{"formula": "orthorhombic Mo₄NiCuAl₁₀", "sg": "Pmmm, No. 47", "xc": "optPBE-vdW", "DOS near EF (about ±0.4 eV) [states/eV per atom]": 0.463}
{"formula": "Al₂SbBi", "case": "(110)-oriented slab, ~9 Å thick", "xc": "HLE17", "EA [eV]": 4.5}
{"formula": "tetragonal AgBSe₂", "sg": "I4̄2d, No. 122", "case": "(110) surface, t_film = 4.0 Å", "xc": "r2SCAN", "EA [eV]": 3.6}
{"formula": "tetragonal Mn₂Ge", "sg": "I4/mmm, No. 139", "case": "(001) surface, t_film = 12.3 Å", "xc": "v2-sregTM", "DOS near EF (about ±0.2 eV) [states/eV per atom]": 0.507, "spin polarization ratio near the Fermi energy [%]": 15.73, "highest spin magnetic moment among all atomic sites [μB]": 2.978}